With HSE, we obtain for K2Ti3O7 [Aem2] a calculated direct gap Eg^dir of 5.35 eV.
Calculations on Ba2PtAu [Amm2] with r²SCAN yield a volume per atom of 31.5 Å³ per atom.
Calculations on K2Ti2O5 [C2/m, #12] with HSE yield a calculated direct gap Eg^dir of 5.06 eV.
With HSE, we obtain for cubic BaZrO3 an ε_inf of 4.25, a lowest Γ-point optical vibrational wavenumber of 100 cm^-1 and a maximum zone-center phonon frequency with LO-TO splitting of 696 cm^-1. Experiment gives it an electronic permittivity of 4.